Crystal, System, Functional, Remark, Solute segregation energy to the lowest-energy site from a substitutional site in bulk Cu (negative if bound) [eV]
S at the Σ7 (111) twist grain boundary in fcc Cu, one solute atom per 1.16 nm², PBEsol, the same calculation in r2SCAN missed its lab check, -0.49